Simulation summary

α-cristobalite SiO$_{2}$(101) with a single-silanol density of 4.9 nm⁻², band of the O-H stretch of OH bonded to Hf (the highest in wavenumber of 3 such; one mode per cell) at the reacting site before the step Hf-O-H* + SiMe3(NMe2) → Hf-O-SiMe3* + HNMe2 (earlier: HfCl4 binds at O-H and loses Cl as HCl, then H2O replaces the grafted group's Cl with OH, releasing HCl (three times)), 1.6 nm² cell / PBEsol (remark: not checked against measurements; rough, from few k-points) / I$_{IR}$ per cell (in-plane, x + y): 80 km/mol
OH/H-terminated Ge(100)-(2×1) (one of each per dimer, all OH on the same side of the dimer row), band of the antisymmetric Si-C stretch of CH3 bonded to Si (mixed with the rock of CH3 bonded to Si; one mode per cell) at the reacting site after the step O-H* + SiMe3(NMe2) → O-SiMe3* + HNMe2, 1.3 nm² cell / rev-vdW-DF2 (remark: not checked against measurements; the product may have lower forms) / infrared intensity per cell for polarization perpendicular to the surface: 0.5 km/mol
clean (110) surface of molybdenum, band of the bend of CH bonded to two C and Mo (mixed with the C-C stretch of CH bonded to two C and Mo; the higher in wavenumber of 2 such; one mode per cell) at the reacting site after the step RuCp2 → Ru(C5H5)* + C5H5*, 1.1 nm² cell / PBEsol (remark: not checked against measurements; the product may have lower forms) / infrared intensity per cell for polarization perpendicular to the surface: 0.0 km/mol
amorphous InGaZnO$_{4}$ surface with 6.9 OH groups per nm², band of the O-H stretch of weakly hydrogen-bonded OH bonded to Ga and In (one mode per cell) at the reacting site after the step O-H* + Si2Cl6 → O-Si(SiCl3)Cl2* + HCl (SiCl3 = trichlorosilyl), 1.2 nm² cell / rev-vdW-DF2 (remark: not checked against measurements; one small patch, and a learned potential made the glass; the product may have lower forms) / infrared intensity per cell for polarization perpendicular to the surface: 47 km/mol
clean (111) surface of iridium, band of the symmetric C-H stretch of CH3 bonded to Pt (3 modes per cell) at the reacting site after the step Pt(MeCp)Me3 → C9H15Pt* + H* (Pt(MeCp)Me3 dissociates at a C-H bond of the ring's methyl), 1.0 nm² cell / rev-vdW-DF2 (remark: not checked against measurements; the product may have lower forms) / infrared intensity per cell for polarization perpendicular to the surface: 22 km/mol
β-Si$_{3}$N$_{4}$(0001) functionalized with NH$_{2}$ at 6.0/nm² and NH at 6.0/nm², band of the rock of NH2 bonded to Si (mixed with the Si-N stretch of NH2 bonded to Si; the higher in wavenumber of 2 such; 4 modes per cell) at the reacting site after the step N-H* + MoF6 → N-MoF5* + HF, 1.5 nm² cell / PBEsol (remark: not checked against measurements; other bonds also changed, which the equation doesn't show; the product may have lower forms) / infrared intensity per cell for polarization perpendicular to the surface: 16 km/mol
(0001)-oriented α-Al$_{2}$O$_{3}$ with a hydroxylated surface (15.3 bridging OH sites/nm²), band of the Al-O stretch of OH bonded to two Al (mixed with the bend of OH bonded to two Al; one mode per cell) at the reacting site after the step O-H* + (O)2HfCl2* → (O)3HfCl* + HCl (earlier: HfCl4 binds at O-H and loses Cl as HCl, then the grafted group loses Cl as HCl to another O-H), 1.4 nm² cell / rev-vdW-DF2 (remark: not checked against measurements; the product may have lower forms; less sure, as it couples to atoms that were held) / infrared intensity per cell for polarization perpendicular to the surface: 14 km/mol
OH/H-terminated Si(100)-(2×1) (one of each per dimer, all OH on the same side of the dimer row), band of the Hf-Cl stretch of Cl bonded to Hf (2 modes per cell) at the reacting site after the step O-H* + HfCl4 → O-HfCl3* + HCl, 1.2 nm² cell / PBEsol (remark: not checked against measurements; the product may have lower forms) / infrared intensity per cell for polarization perpendicular to the surface: 1.3 km/mol